TiVSi4 [C2/m], neutral Si vacancy (next to 4 Si, 1 Ti and 3 V), 36-atom cell, from the pure elements | r2SCAN+D3(BJ) | formation energy 0.23 eV
Cs3RbPd2H4 [Amm2] | PBEsol | shear modulus (Hill average) 5.03 GPa | Young's modulus (Hill average) 13.56 GPa | highest zone-centre vibration of the computed cell 1714 cm⁻¹ | energy of mixing from Cs2PdH2 and Rb2PdH2 in the I4/mmm structure 4.024 meV/atom | Poisson's ratio (Hill average) 0.347 | longitudinal speed of sound in a polycrystal 2.147 km/s
Cr3Ir [Pm-3n], Bi substituting for Ir, 1 in 8 | r2SCAN | lattice constant a 4.646 Å | mean distance from the doped site to its 12 nearest neighbours 2.709 Å | change in volume per atom 2.292 %
CsRbNa2Cu2P2 [Pm] | r2SCAN | bulk modulus 21 GPa